{"compound": "BaAgAmS3", "space_group": "C2/m", "method": "r²SCAN+rVV10", "magnetisation [T]": 0.47, "spin polarisation at Fermi level [%]": 100}